DFT results

[BEEF-vdW] Ni9BiSb2O3 (P-3m1, no. 164), under +2.4% shear between [0001] and [1-100]: density of states within about 0.4 eV of the Fermi energy = 0.731 states/eV per atom
[r2SCAN] Al4Zr2C5 (R-3m, no. 166): density of states within about 0.4 eV of the Fermi energy = 0.152 states/eV per atom
[optB88-vdW] WGa12 (Im-3, no. 204), lattice fixed to that of WAl12: density of states within about 0.4 eV of the Fermi energy = 0.309 states/eV per atom
[r²SCAN+rVV10] V4ZrS10 (P-3m1): density of states within about 0.4 eV of the Fermi energy = 0.467 states/eV per atom, electron spin polarization in an energy window around EF = 85.87 %, maximum local spin moment = 1.220 μB
[r2SCAN] Ca3Fe2PbO9 (P-3m1, no. 164), lattice fixed to that of Ba3Fe2PbO9: density of states within about 0.4 eV of the Fermi energy = 0.141 states/eV per atom, electron spin polarization in an energy window around EF = 50.00 %, maximum local spin moment = 3.474 μB
[PBEsol] Fe2Pd9Bi (I4/mmm, no. 139), P = 7.5 GPa (remark: not the ground state): density of states within about 0.4 eV of the Fermi energy = 0.884 states/eV per atom, electron spin polarization in an energy window around EF = -46.03 %, maximum local spin moment = 3.343 μB
[HSE06] Be5Fe (F-43m, no. 216), magnetic ordering: ferromagnetic: density of states within about 0.4 eV of the Fermi energy = 0.212 states/eV per atom, electron spin polarization in an energy window around EF = -52.82 %, maximum local spin moment = 2.431 μB
[r2SCAN] SnCdZn5O7 (R3m, no. 160): density of states within about 0.4 eV of the Fermi energy = 0.067 states/eV per atom
[HSE06+D3(BJ)] ReWS3Se (P3m1): density of states within about 0.4 eV of the Fermi energy = 0.220 states/eV per atom, electron spin polarization in an energy window around EF = 70.45 %, maximum local spin moment = 0.743 μB
[HSE06] Mn7CuO8 (P4/mmm, no. 123), lattice fixed to that of Mg7CuO8: density of states within about 0.4 eV of the Fermi energy = 0.128 states/eV per atom, electron spin polarization in an energy window around EF = 75.33 %, maximum local spin moment = 4.311 μB
[PBEsol] NbNi3 (R-3m, no. 166): density of states within about 0.4 eV of the Fermi energy = 0.830 states/eV per atom, ΔE (vs. I4/mmm phase) = 36.08 meV atom⁻¹
[optPBE-vdW] Ta6Al7 (R-3m, no. 166), uniaxial strain ∥ [11-20]: -1%: density of states within about 0.4 eV of the Fermi energy = 0.605 states/eV per atom, E_strain = 1.245 meV atom⁻¹, σ (uniaxial, tension positive) = -2.466 GPa
[rVV10] ordered WTe1.75S0.25 (Pm, no. 6), +0.75% biaxial strain parallel to (001): density of states within about 0.4 eV of the Fermi energy = 0.306 states/eV per atom, E_strain = 1.490 meV atom⁻¹, mean biaxial stress (tension positive) = 1.111 GPa
[r²SCAN+SOC] LaCuSb (P63/mmc), on the lattice of LaAuSb: density of states within about 0.4 eV of the Fermi energy = 0.139 states/eV per atom
[HSE06] CoCrSb (Pnma, no. 62) (remark: doubtful: it relaxed to a cell whose proportions differ from the given one's by over 8%): density of states within about 0.4 eV of the Fermi energy = 0.316 states/eV per atom, electron spin polarization in an energy window around EF = 3.79 %, maximum local spin moment = 3.979 μB
[PBEsol] TiVO4 (P-421m, no. 113): density of states within about 0.4 eV of the Fermi energy = 0.405 states/eV per atom, electron spin polarization in an energy window around EF = 79.23 %, maximum local spin moment = 0.925 μB, relative energy E_rel (reference: I41md ordering) = 3.680 meV atom⁻¹
[r2SCAN] Pd8Sn3 (C2/m, no. 12): density of states within about 0.4 eV of the Fermi energy = 0.391 states/eV per atom, modulus of rigidity (Hill average) = 37.48 GPa, Young's modulus (Voigt–Reuss–Hill average) = 104.2 GPa, Hill-averaged Poisson ratio = 0.391, polycrystalline longitudinal elastic wave velocity vl = 4.318 km s⁻¹, speed of sound (shear waves, polycrystal) = 1.827 km s⁻¹
[r2SCAN] Zr3IrCoNiAl3 (P-6, no. 174): density of states within about 0.4 eV of the Fermi energy = 0.504 states/eV per atom
[mBEEF] Sc2CrCu9 (P4/mmm, no. 123), lattice fixed to that of Sc2CrNi9: density of states within about 0.4 eV of the Fermi energy = 0.545 states/eV per atom, electron spin polarization in an energy window around EF = -3.03 %, maximum local spin moment = 3.680 μB
[TPSS] In5Ga2SbN8 (P3m1, no. 156): density of states within about 0.4 eV of the Fermi energy = 0.124 states/eV per atom
[HSE06] Nb2Ir3Ru3 (P-3m1, no. 164): density of states within about 0.4 eV of the Fermi energy = 0.640 states/eV per atom
[MS-B86bl] CrGeAl2 (I4/mmm, no. 139), under +1.8% shear between [100] and [001]: density of states within about 0.4 eV of the Fermi energy = 0.454 states/eV per atom, maximum local spin moment = 2.516 μB
[TM] BaCoO2 (Cmme, no. 67) (remark: doubtful: the run may have ended in a false, metastable or unconverged electronic or spin state): density of states within about 0.4 eV of the Fermi energy = 0.659 states/eV per atom, maximum local spin moment = 2.111 μB
[PBEsol] Sr6LiMgIn4 (C2/m, no. 12): density of states within about 0.4 eV of the Fermi energy = 0.714 states/eV per atom
[r²SCAN+rVV10] Mg4Ta2Ni3Pd3 (P4/mmm, no. 123): density of states within about 0.4 eV of the Fermi energy = 0.503 states/eV per atom
[r2SCAN] GeSi12C (R3m, no. 160): density of states within about 0.4 eV of the Fermi energy = 0.042 states/eV per atom
[OFR2] ordered Hf0.25Ti0.25Zr0.5Se0.5Te1.5 (P1, no. 1): density of states within about 0.4 eV of the Fermi energy = 0.303 states/eV per atom
[r2SCAN] Co3Pt4Cu5 (P3m1, no. 156): density of states within about 0.4 eV of the Fermi energy = 0.651 states/eV per atom, electron spin polarization in an energy window around EF = -30.66 %, modulus of rigidity (Hill average) = 70.13 GPa, Young's modulus (Voigt–Reuss–Hill average) = 188.8 GPa, elastic constant C11 = 367.2 GPa, elastic constant C12 = 162.4 GPa
[optB88-vdW] VCoGe (Pnma, no. 62), -2.4% biaxial strain parallel to (001) (remark: doubtful: the average over energy may be far from the value at the Fermi level itself, and can even change the other way): density of states within about 0.4 eV of the Fermi energy = 0.902 states/eV per atom
[r2SCAN] ordered SrAu5Al0.5Ga0.5 (P-4m2, no. 115): density of states within about 0.4 eV of the Fermi energy = 0.314 states/eV per atom
[LDA] InGa5AsBi5 (P3m1, no. 156): density of states within about 0.4 eV of the Fermi energy = 0.106 states/eV per atom
[HSE06] HfZr2CrC4 (P-1, no. 2), P-1-type ordering: density of states within about 0.4 eV of the Fermi energy = 0.191 states/eV per atom, electron spin polarization in an energy window around EF = 51.72 %, maximum local spin moment = 2.463 μB